1. orthorhombic manganese phosphide in Pnma: LDA magnetic moment per atom 0.62 μB/atom [measured: saturation moment per atom = 0.645 μB (MnP type, in a saturating field, ferromagnetic state; metamagnetic below 50 K)]
2. RuNiSnSi in Pmn2₁: r2SCAN volume per atom 15.6 Å3/atom